Simulation summary

With LDA, we obtain for Sr4Ir4Ga2SnGe (I4mm) (remark: doubtful: it includes the strain energy of another functional's geometry) a formation energy of -0.51 eV per atom.